Computed values

PtPd<sub>2</sub>Ge<sub>2</sub>(100) surface (space group #36), 3.8 Å thick film / PBEsol / D(E) averaged from about 0.2 eV below to about 0.2 eV above E<sub>F</sub>: 0.658 states/eV per atom
AlIn<sub>3</sub>Zn<sub>2</sub>O<sub>8</sub> (space group #166), Cd<sub>In</sub>, substituted fraction x = 1/6 / HSE06 (remark: doubtful: it includes the strain energy of another functional's geometry) / energy of substitution: 3.58 eV
ZrTi3V2Si6 (space group Pm), neutral Ti vacancy (next to 8 Si, 2 Ti and 2 V), 24-atom cell, from the pure elements / r2SCAN+SOC (remark: doubtful: it includes the strain energy of another functional's geometry) / formation energy E<sub>f</sub>: 2.04 eV
Ni<sub>9</sub>La<sub>2</sub>Sr (space group #166), Sr<sub>La</sub>[0], periodic cell with 36 atoms / PBEsol (remark: doubtful) / cell spin magnetic moment: 3.871 μ_B
B2 AlNi, Ag<sub>Ni</sub>, substituted fraction x = 1/16 / PBEsol / D(E) averaged from about 0.4 eV below to about 0.4 eV above E<sub>F</sub>: 0.422 states/eV per atom
GaIn<sub>6</sub>ScN<sub>8</sub> (space group #12), Ga<sub>In</sub>[0] (site 2 of 3), periodic cell with 32 atoms / HSE06 (remark: doubtful: the cells may differ in a second way, such as a distortion that only some of them made, so their differences needn't come from the stated change) / calculated largest eigenvalue gap in the neighborhood of the Fermi level: 1.459 eV / calculated E<sub>gap</sub> (HOMO-LUMO): 1.459 eV
BaLi<sub>2</sub>SiSTe<sub>2</sub>Se (space group #8) / PBEsol / crystallographic density D<sub>x</sub>: 4.318 g cm⁻³ / avg. NN distance r<sub>NN</sub>: 2.507 Å / lattice constant a: 8.324 Å / b-axis lattice constant: 10.51 Å / c lattice constant: 6.344 Å / ∠(a, c) of the conventional cell: 130.9 °
Zn<sub>3</sub>Rh<sub>4</sub>Sb(100) surface (space group #139), 4.3 Å thick film / HSE06 (remark: doubtful: it includes the strain energy of another functional's geometry) / surface energy per unit area: 1.67 J m⁻²
VSr<sub>3</sub>N<sub>3</sub> (space group #63), N<sub>i</sub>[0], periodic cell with 28 atoms / BLYP / cell spin magnetic moment: 0.999 μ_B
RhMn<sub>4</sub>Ta<sub>5</sub> (space group #123) / MACE-MPA-0 (machine-learned potential) / cell volume per atom: 14.7 Å³/atom
stannite-type ZnCu<sub>2</sub>GeS<sub>4</sub>, Ru<sub>Cu</sub>, substituted fraction x = 1/8 / r2SCAN+D3(BJ)-ATM / calculated largest eigenvalue gap in the neighborhood of the Fermi level: 0.435 eV / calculated E<sub>gap</sub> (HOMO-LUMO): 0.435 eV [measured: undoped ZnCu2GeS4 (stannite, I-42m): band gap 2.25 eV (300 K, direct)]
Cr<sub>2</sub>Mg<sub>2</sub>O<sub>7</sub>(110) surface (space group #12), 14.8 Å thick film / HSEsol / total magnetic moment per atom: 0.18 Bohr magnetons per atom